fluorinated monoclinic HfO2(001), with 7.6 bridging F per nm², surface Hf atom (bonded to 4 O and 2 F, and to C of the adsorbate; 1.0 Å below the adsorbate-free surface's top heavy atom) beside intact adsorbed Ru(EtCp)2, coverage 0.95 per nm²; PBEsol ΔSCF on r²SCAN+rVV10 geometries (remark: its lab check passed, but had no case like this; one of several forms of this termination; the surface is metastable, as it has a lower form; less sure, as electrons probably drifted into a level that the hole pulls down; less sure for a transition metal in a compound); Hf 4f7/2 binding energy shift relative to the substrate peak 0.02 eV